Computed values

Calculations on the Si_C–H_i complex in 4H-carborundum (on the hexagonal site of C, net spin 0 μB at charge +1 and 1 μB at charge 0, in a metastable form at charge +1) with HSE06 hybrid DFT (remark: one charge is never the lowest (negative U); from an extrapolated curve; such values missed their lab check) yield a Franck–Condon energy EFC in final charge state 0, from the ground-state geometry of initial charge state +1 of 1.46 eV. With HSE06 hybrid DFT, we obtain for Sn on Hf's site next to interstitial H in monoclinic HfO2 (P21/c) (net spin 0 μB at charge -1 and 1 μB at charge -2, in a metastable form at charge -2) (remark: one charge is never the lowest (negative U); the pair isn't bound at some charges; such values missed their lab check) a Franck–Condon energy EFC in final charge state -1, from the ground-state geometry of initial charge state -2 of 1.33 eV, a Huang–Rhys factor in charge state -1, starting from the geometry of charge state -2 of 25, an effective harmonic phonon energy of the q = -1 potential energy curve in the -1/-2 configuration coordinate diagram of 48 meV and an effective harmonic phonon energy of the q = -2 potential energy curve in the -1/-2 configuration coordinate diagram of 40 meV. With HSE06 hybrid DFT, we obtain for Re_Al in corundum (aluminum(III) oxide) (net spin 0 μB at charge +4 and 1 μB at charge +3) (remark: an unsure charge correction; such values missed their lab check) a Franck–Condon energy EFC in final charge state +4, from the ground-state geometry of initial charge state +3 of 1.09 eV, a Huang–Rhys factor in charge state +4, starting from the geometry of charge state +3 of 14, an effective harmonic phonon energy of the q = +4 potential energy curve in the +4/+3 configuration coordinate diagram of 66 meV, a Franck–Condon energy EFC in final charge state +3, from the ground-state geometry of initial charge state +4 of 1.11 eV, a Huang–Rhys factor in charge state +3, starting from the geometry of charge state +4 of 14 and an effective harmonic phonon energy of the q = +3 potential energy curve in the +4/+3 configuration coordinate diagram of 66 meV. With r2SCAN meta-GGA, we obtain for the Sc_Al–Vac_Al complex in wurtzite aluminium nitride (net spin 2 μB at charge -1 and 1 μB at charge -2) (remark: such values missed their lab check) a Franck–Condon energy EFC in final charge state -1, from the ground-state geometry of initial charge state -2 of 0.57 eV, a Huang–Rhys factor in charge state -1, starting from the geometry of charge state -2 of 9.3, an effective harmonic phonon energy of the q = -1 potential energy curve in the -1/-2 configuration coordinate diagram of 49 meV, a Franck–Condon energy EFC in final charge state -2, from the ground-state geometry of initial charge state -1 of 0.54 eV, a Huang–Rhys factor in charge state -2, starting from the geometry of charge state -1 of 8.6 and an effective harmonic phonon energy of the q = -2 potential energy curve in the -1/-2 configuration coordinate diagram of 50 meV.